quartz (SiO₂) (P3₂21, trigonal), migration of the N_O–v_O pair, path: the lowest for long-range travel along one line, charge -1
functional: r²SCAN
remark: not checked against measurements
migration barrier: 4.63 eV

wurtzite ZnO, oxygen–zinc divacancy, charge +1, spin 1/2, about C1 symmetry, nucleus: O with 4 Zn at 1.95 to 1.98 Å, 3.02 Å from the atom with the most spin
functional: HSE06
net p spin on the atom (in its PAW sphere): 0.031 electrons

NiSi (Pnma, orthorhombic), Ni-site Sn
functional: optB86b-vdW on r²SCAN geometries
remark: not checked against measurements
solution energy (against bulk Sn and bulk Ni): 4.32 eV

freestanding (110)-oriented cubic Fm-3m HfO₂ thin film with a thickness of 7 cation layers, adsorbates: none, symmetry: constrained
functional: one-shot HSE06 on r²SCAN+rVV10 orbitals and geometries
remark: not checked against measurements; keeps its phase only while its symmetry is held; the k-mesh can miss a band edge
ionisation energy (mean of both faces): 5.81 eV
electron affinity (mean of both faces): 1.23 eV
theoretical band gap (counting any surface states): 4.58 eV

Ta₃Be₂ (P4/mbm, tetragonal)
functional: r²SCAN+SOC + Boltzmann transport
remark: the same calculation in r2SCAN missed its lab check; the phonons aren't converged; the mean free path is too short for Boltzmann transport to be reliable
electron mean free path at 295 K, as ρλ over the phonon-limited resistivity (along a): 2.78 nm
electron mean free path at 295 K, as ρλ over the phonon-limited resistivity (along c): 2.97 nm
current-weighted electron mean free path at 295 K (along a): 3.00 nm
current-weighted electron mean free path at 295 K (along c): 3.34 nm

diamond cubic Si (Fd-3m), Zn on Si's site next to a vacancy of Si, charge -1, spin 1/2, about Cs symmetry, nucleus: Si with 4 Si at 2.35 to 2.36 Å, 3.98 Å from the atom with the most spin, mean of 2 alike
functional: PBEsol on HSE06 geometries
remark: the isotropic part lacks core polarization
isotropic ²⁹Si hyperfine coupling a: -6.23 MHz
axial ²⁹Si hyperfine coupling b (A∥ = a + 2b): -2.35 MHz

pre-reaction complex of the gas-phase protolysis TaBr₅ + HCOOH → Ta(HCOO)Br₄ + HBr, multiplicity = 1
functional: r²SCAN-D4//ωB97X-D3(BJ)
remark: not checked against measurements
enthalpy at 298 K relative to the separated reactants: -80.8 kJ/mol

amorphous oxide with a metal composition of In:Ga:Zn = 1:1:2, O atom (bonded to 1 In, 1 Ga and 2 Zn; to 1 In, 1 Ga and 1 Zn without the defect; 3.84 Å from the defect) at interstitial H (charge +1; as a hydroxyl; nearest metals Zn at 2.3 Å, Zn at 2.5 Å, Ga at 2.5 Å, In at 2.9 Å and Ga at 3.0 Å)
functional: r²SCAN
remark: such values missed their lab check; a learned potential made the glass
quadrupole coupling C_Q of ¹⁷O: 2.34 MHz
field-gradient asymmetry η: 0.73

amorphous Ga₂O₃ (a-Ga₂O₃), O atom (bonded to 3 Ga at 1.82 to 1.91 Å) (the higher in coupling of 2 such), sample 2, generated by quenching, no defect introduced
functional: r²SCAN
remark: such values missed their lab check; a learned potential made the glass
quadrupole coupling C_Q of ¹⁷O: 5.13 MHz
field-gradient asymmetry η: 0.71

the aqueous cleavage of the B-O bond of B(OH)2-OB(OH)2 (a cluster model of B2O3) by HF, 3 further explicit waters, etchant at 1 mol/L, associative path
functional: DLPNO-CCSD(T)/CBS//B3LYP-D4 plus ωB97M-V/SMD solvation
remark: this method missed its lab check; in ωB97M-V/SMD it lies below a neighboring minimum, so is no barrier from that side
Gibbs energy of the second transition state relative to the separated reactants (H transfer, 25 °C): 32.8 kJ/mol

a single Ru adatom on one layer of pseudomorphic Ir on Cu(111)
functional: transition-state theory on PBEsol
remark: not checked against measurements; functionals disagree on its spin; the added element's arrangement is assumed; the prefactor is assumed, and may be tenfold off
rate per path of hopping in the easiest direction (25 °C): 36000 s⁻¹
rate per path of hopping in the easiest direction (100 °C): 2.1e+06 s⁻¹
rate per path of hopping in the easiest direction (250 °C): 2.2e+08 s⁻¹
rate per path of hopping in the easiest direction (400 °C): 3.2e+09 s⁻¹

the (101) twin boundary in monoclinic ZrO2
functional: HSE06
remark: not checked against measurements; a lower structure may exist
work of separation: 2.61 J/m²